DFT results

Crystal, Space group, System, Functional, Result, lab value
TaCo₄Zn₃, I4/mmm, -, r²SCAN, mean atomic volume 12.4 Å³/atom, -
Zn3(PO4)2·4H2O, P-1, -, r²SCAN, conduction-band effective mass 0.46 m₀, -
FrTiSe2, C2/c, -, r2SCAN+rVV10 shifted to the HSE06 gap, static refractive index n(0) 2.18; ion-clamped dielectric constant 4.76; index of refraction at 589 nm 2.35; long-wavelength refractive-index anisotropy 0.393; birefringence at 589 nm 0.569; direct absorption onset at α = 1 μm⁻¹ 2.45 eV, -
HfTiC, P3m1, -, r²SCAN, C_abs/V of a small sphere in water (400–700 nm) 14 μm²/μm³; C_abs/V of a small sphere in water (700–1350 nm) 7.8 μm²/μm³, -
Mg₂FeRh₄Sn, P4/mmm, 119Sn Mössbauer effect, r²SCAN, "δIS (Sn, rel. to CaSnO₃ or SnO₂) 1.27 mm/s; quadrupole splitting ΔEQ of Sn -0.08 mm/s; zz component of the Sn electric-field-gradient tensor in its principal axis system 0.92 ×10²¹ V/m²; ηQ(Sn) 0.00", -
Ca₆MgIn, I4/mmm, -, r²SCAN, elastic tensor component C11 41.4 GPa; elastic tensor component C12 7.3 GPa; elastic tensor component C13 20.0 GPa; elastic tensor component C33 28.8 GPa; elastic tensor component C44 22.8 GPa; elastic tensor component C66 16.3 GPa, -
C₁₁H₁₀MoNO₄Pt, P-1, -, r2SCAN+rVV10, hole effective mass mh* at 18° to the [1−1−1] axis 16 m₀; hole effective mass mh* at 22° to the [101] axis 32 m₀; hole effective mass mh* at 11° to the [11−1] axis 47 m₀, -
Zr₅Ge₃O, P6₃/mcm, -, r²SCAN, ρλ along the worst axis 31.1 ×10⁻¹⁶ Ω m², -
CsSrTiF₆, Imma, -, r2SCAN+U, per-atom electron population of the occupied Cs(5p) states 6.0; centre of gravity of the occupied Cs 5p states with respect to the top of the valence band -8.09 eV; per-atom electron population of the occupied Ti(3d) states 2.0; centre of gravity of the occupied Ti 3d states with respect to the top of the valence band -3.54 eV; per-atom electron population of the occupied F(2p) states 5.7; centre of gravity of the occupied F 2p states with respect to the top of the valence band -5.24 eV, -
BaSr₂GaO, P4/mmm, -, r2SCAN+rVV10, plasma energy 1.42 eV; root-mean-square Fermi velocity 2.23 ×10⁵ m/s; product of electrical resistivity ρ and carrier mean free path λ 63.4 ×10⁻¹⁶ Ω m²; plasma frequency along the direction where it is lowest 1.33 eV; largest principal plasma frequency 1.60 eV; electrical resistivity times electron mean free path (ρ·λ) for transport along the best axis 58.9 ×10⁻¹⁶ Ω m², -
LaPd4B, P6/mmm, -, r²SCAN, C_abs/V of a small sphere in water (400–700 nm) 15 μm²/μm³; C_abs/V of a small sphere in water (700–1350 nm) 5.2 μm²/μm³, -
Cs₃BAs₂, C2/c, -, r2SCAN+rVV10, E_above_hull 0.0 meV per atom; atomization energy per atom 3.01 eV per atom; calculated density 4.04 g/cm^3, "Cs3BAs2 (monoclinic): density = 3.929 g/cm³ (single crystal, X-ray density)"
PdPaBr₆, C2/m, -, r2SCAN+rVV10, computed energy band gap 0.84 eV, -
Ti₄VIr₅, Pmmm, -, r²SCAN, avg. Bader charge (Ti) 1.53 e; avg. Bader charge (V) 1.25 e; avg. Bader charge (Ir) -1.47 e, -
Rb₂AgBrCl₆, I4/mmm, -, r2SCAN+rVV10, centre of gravity of the occupied Cl 3p states with respect to the top of the valence band -2.82 eV, -
CrB-type ZrAl, Cmcm, -, r²SCAN, per-atom electron population of the occupied Zr(4d) states 3.1; barycentre of the filled part of the Zr 4d band referenced to the Fermi energy -1.40 eV; per-atom electron population of the occupied Al(3p) states 2.3; barycentre of the filled part of the Al 3p band referenced to the Fermi energy -2.43 eV, -